Task: estimate the DFT (LDA) result for orthorhombic Mn2AsPO8 (space group Amm2) (remark: doubtful: it includes the strain energy of another functional's geometry).
Answer: enthalpy of mixing ΔH_mix from the Cmcm end members MnPO4 and MnAsO4 7.196 meV/atom